- Sr4Ni3PdIn4 (Pm): optPBE-vdW (remark: doubtful: it includes the strain energy of another functional's geometry) formation energy -0.39 eV per atom
- GeO$_2$ (Pbca): TPSS formation energy -1.69 eV per atom; vs experiment: GeO2 (amorphous): formation enthalpy -128.3 kcal/mol (298 K, glass)